DFT results

Compound, Space group, Functional, Remark, Result
Au₂Ga₂SeTe₃, C2, PET-OMat-S (machine-learned potential), without LO-TO splitting, highest zone-center phonon frequency 198 cm⁻¹
W2IrCo, I4/mmm, DFT (LDA), -, formation energy -0.16 eV per atom